First-principles data

[LDA (SIESTA, unrelaxed, minimal basis)] Σ5(310) grain boundary in Mo with a vacancy at the tight site in a 2-fold supercell: RA = 0.6045 fΩ m²